When the gas-phase protolysis AlH(CH3)2 + HN(CH3)2 → Al(N(CH3)2)(CH3)2 + H2 is calculated with PW6B95-D3(BJ)//ωB97X-D3(BJ), the reaction enthalpy at 298 K is -87.0 kJ/mol.

We ran CCSD(T)//ωB97X-D3(BJ) on the reaction of SiCl(CH₃)₃ with PH₃ to form CH₃Si(CH₃)₂PH₂ and HCl in the gas phase and found that its reaction enthalpy at 298 K is 90.5 kJ/mol.

We ran r2SCAN-D4//ωB97X-D3(BJ) on the gas-phase oxidative addition Pt(CH3)2(cod) + H2S → PtH(CH3)2(cod)(SH) (cod: 1,5-cyclooctadiene) (remark: the same calculation in ωB97M-V missed its lab check on transition metals' reaction enthalpies; the path may end in a higher isomer of the product) and found that its reaction enthalpy at 298 K is 21.2 kJ/mol.

When the homogeneous gas reaction in which CrO₂Cl₂ and AlH(CH₃)₂ swap ligands to yield CrH(O)₂Cl and Al(CH₃)₂Cl is calculated with r2SCAN-D4//ωB97X-D3(BJ) (remark: not checked against measurements; a species has a lower, rearranged form), the reaction enthalpy at 298 K is -66.4 kJ/mol.

We ran r2SCAN-D4//ωB97X-D3(BJ) on the gas-phase protolysis Pt(CH3)2(cod) + HBr → Pt(CH3)(cod)Br + CH4 (cod: 1,5-cyclooctadiene) (remark: the same calculation in ωB97M-V missed its lab check on transition metals' reaction enthalpies) and found that its reaction enthalpy at 298 K is -143.7 kJ/mol.

We ran PW6B95-D3(BJ)//ωB97X-D3(BJ) on the gas-phase abstraction Sc(Me-amd)Cp2 + CH3 → Sc(CH3NC(CH2)NCH3)Cp2 + CH4 (Me-amd: N,N'-dimethylacetamidinate) (remark: the same calculation in ωB97M-V missed its lab check on transition metals' reaction enthalpies) and found that its reaction enthalpy at 298 K is -42.3 kJ/mol.

We ran CCSD(T)//ωB97X-D3(BJ) on the reaction of AlF₃ with HBr to form AlBrF₂ and HF in the gas phase and found that its reaction enthalpy at 298 K is 27.8 kJ/mol.

When the gas-phase protolysis Nb(CH3)3Cl2 + CH3OH → Nb(CH3O)(CH3)2Cl2 + CH4 is calculated with CCSD(T)//ωB97X-D3(BJ) (remark: the same calculation in ωB97M-V missed its lab check on transition metals' reaction enthalpies), the reaction enthalpy at 298 K is -175.6 kJ/mol.

We ran PBE0-D3(BJ)//ωB97X-D3(BJ) on the homogeneous gas reaction in which SiH₂ClCH₃ and AlH₃ swap ligands to yield SiH₃Cl and AlH₂(CH₃) (remark: not checked against measurements) and found that its reaction enthalpy at 298 K is 8.0 kJ/mol.

When the reaction of MoCl₂F₂ with HF to form MoClF₃ and HCl in the gas phase is calculated with PW6B95-D3(BJ)//ωB97X-D3(BJ) (remark: the same calculation in ωB97M-V missed its lab check on transition metals' reaction enthalpies), the reaction enthalpy at 298 K is 15.0 kJ/mol.

When the homogeneous gas reaction in which TaBr₅ and GeH₄ swap ligands to yield TaHBr₄ and GeH₃Br is calculated with r2SCAN-D4//ωB97X-D3(BJ) (remark: not checked against measurements), the reaction enthalpy at 298 K is 45.9 kJ/mol.

When the gas-phase oxidative addition PtCl2(CO)2 + HI → PtHCl2I(CO)2 is calculated with PW6B95-D3(BJ)//ωB97X-D3(BJ) (remark: the same calculation in ωB97M-V missed its lab check on transition metals' reaction enthalpies), the reaction enthalpy at 298 K is 68.7 kJ/mol.

When the gas-phase protolysis Al(N(CH3)2)3 + CH3SH → Al(N(CH3)2)2(CH3S) + HN(CH3)2 is calculated with r2SCAN-D4//ωB97X-D3(BJ), the reaction enthalpy at 298 K is -18.1 kJ/mol.

We ran r2SCAN-D4//ωB97X-D3(BJ) on the homogeneous gas reaction in which Ta(CH₃O)₅ and Zn(C₂H₅)₂ swap ligands to yield Ta(C₂H₅)(CH₃O)₄ and Zn(C₂H₅)(CH₃O) (remark: not checked against measurements) and found that its reaction enthalpy at 298 K is 75.2 kJ/mol.

We ran PW6B95-D3(BJ)//ωB97X-D3(BJ) on the homogeneous gas reaction in which ScBr₃ and SiCl(CH₃)₃ swap ligands to yield ScBr₂Cl and SiBr(CH₃)₃ (remark: not checked against measurements) and found that its reaction enthalpy at 298 K is 4.8 kJ/mol.

We ran PW6B95-D3(BJ)//ωB97X-D3(BJ) on the gas-phase oxidative addition NbHCp2 + H2O → NbH2Cp2(OH) (remark: the same calculation in ωB97M-V missed its lab check on transition metals' reaction enthalpies) and found that its reaction enthalpy at 298 K is -83.1 kJ/mol.

When the gas-phase silylation Zn(C2H5)2 + Si2Cl6 → Zn(SiCl3)(C2H5) + SiCl3CH2CH3 is calculated with ωB97M-V//ωB97X-D3(BJ) (remark: not checked against measurements), the reaction enthalpy at 298 K is -84.5 kJ/mol, the Gibbs energy of reaction at 100 °C and 1 bar is -90.3 kJ/mol, the Gibbs energy of reaction at 200 °C and 1 bar is -92.2 kJ/mol, the Gibbs energy of reaction at 300 °C and 1 bar is -94.0 kJ/mol and the Gibbs energy of reaction at 400 °C and 1 bar is -96.0 kJ/mol.

We ran PW6B95-D3(BJ)//ωB97X-D3(BJ) on the reaction of SiHCl₃ with (CH₃)₃CNH₂ to form SiHCl₂NHC(CH₃)₃ and HCl in the gas phase and found that its reaction enthalpy at 298 K is 16.0 kJ/mol.

We ran r2SCAN-D4//ωB97X-D3(BJ) on the gas-phase oxidative addition Ru(Me-amd)2(CO) + HI → RuH(Me-amd)2I(CO) (Me-amd: N,N'-dimethylacetamidinate) (remark: the same calculation in ωB97M-V missed its lab check on transition metals' reaction enthalpies; the path may end in a higher isomer of the product) and found that its reaction enthalpy at 298 K is -101.1 kJ/mol.

We ran r2SCAN-D4//ωB97X-D3(BJ) on the reaction of SnH₂(CH₃)₂ with H₂ to form SnH₃(CH₃) and CH₄ in the gas phase and found that its reaction enthalpy at 298 K is -34.3 kJ/mol.

We ran r2SCAN-D4//ωB97X-D3(BJ) on the gas-phase abstraction Cu(iPr-amd) + NH2 → Cu(CH3CH(CH3)NC(CH3)NC(CH3)CH3) + NH3 (iPr-amd: N,N'-diisopropylacetamidinate) (remark: the same calculation in ωB97M-V missed its lab check on transition metals' reaction enthalpies) and found that its reaction enthalpy at 298 K is -138.5 kJ/mol.

We ran PBE0-D3(BJ)//ωB97X-D3(BJ) on the reaction RhH(CO)₄(g) + SiH₃N(CH₃)₂(g) → Rh(N(CH₃)₂)(CO)₄(g) + SiH₄(g) (ligand exchange) (remark: not checked against measurements) and found that its reaction enthalpy at 298 K is 145.9 kJ/mol.

We ran PW6B95-D3(BJ)//ωB97X-D3(BJ) on the gas-phase abstraction Ru(EtCp)2 + F → Ru(cyclo[C(CH2CH2)CHCHCHCH])(EtCp) + HF (remark: the same calculation in ωB97M-V missed its lab check on transition metals' reaction enthalpies) and found that its reaction enthalpy at 298 K is -141.0 kJ/mol.

We ran PBE0-D3(BJ)//ωB97X-D3(BJ) on the reaction of GeCl₃OH with H₂O to form GeCl₂(OH)₂ and HCl in the gas phase and found that its reaction enthalpy at 298 K is 27.1 kJ/mol.

When the homogeneous gas reaction in which ZrCl₄ and In(CH₃)₃ swap ligands to yield Zr(CH₃)Cl₃ and In(CH₃)₂Cl is calculated with PW6B95-D3(BJ)//ωB97X-D3(BJ) (remark: not checked against measurements), the reaction enthalpy at 298 K is 22.1 kJ/mol.

We ran r2SCAN-D4//ωB97X-D3(BJ) on the insertion channel of the gas-phase SiF₂ + Ti(CH₃)Cl₃ reaction leading to Ti(SiClF₂)(CH₃)Cl₂ (remark: the same calculation in ωB97M-V missed its lab check on transition metals' reaction enthalpies) and found that its reaction enthalpy at 298 K is -51.0 kJ/mol.

When the reaction of WO₂Cl₂ with PH₃ to form WO₂(PH₂)Cl and HCl in the gas phase is calculated with PBE0-D3(BJ)//ωB97X-D3(BJ) (remark: the same calculation in ωB97M-V missed its lab check on transition metals' reaction enthalpies), the reaction enthalpy at 298 K is 76.4 kJ/mol.

When the gas-phase abstraction SiH(N(CH3)2)3 + Cl → SiH(N(CH2)(CH3))(N(CH3)2)2 + HCl is calculated with PW6B95-D3(BJ)//ωB97X-D3(BJ), the reaction enthalpy at 298 K is -55.3 kJ/mol.

We ran PW6B95-D3(BJ)//ωB97X-D3(BJ) on the gas-phase ligand exchange HfH2Cl2 + SiH4 → HfH3Cl + SiH3Cl (remark: not checked against measurements) and found that its reaction enthalpy at 298 K is 134.2 kJ/mol.

We ran ωB97M-V//ωB97X-D3(BJ) on the gas-phase addition WOF4 + Si2H6 → W(SiH3O)(SiH3)F4 (remark: not checked against measurements) and found that its reaction enthalpy at 298 K is -0.9 kJ/mol, its Gibbs energy of reaction at 100 °C and 1 bar is 51.2 kJ/mol, its Gibbs energy of reaction at 200 °C and 1 bar is 66.4 kJ/mol, its Gibbs energy of reaction at 300 °C and 1 bar is 81.5 kJ/mol and its Gibbs energy of reaction at 400 °C and 1 bar is 96.7 kJ/mol.

We ran r2SCAN-D4//ωB97X-D3(BJ) on the reaction of RhF₆ with HCOOH to form Rh(HCOO)F₅ and HF in the gas phase (remark: the same calculation in ωB97M-V missed its lab check on transition metals' reaction enthalpies; a species has a lower, rearranged form) and found that its reaction enthalpy at 298 K is -23.4 kJ/mol.

We ran PW6B95-D3(BJ)//ωB97X-D3(BJ) on the gas-phase abstraction Si(CH3)3(N(CH3)2) + F → Si(CH2)(CH3)2(N(CH3)2) + HF and found that its reaction enthalpy at 298 K is -138.4 kJ/mol.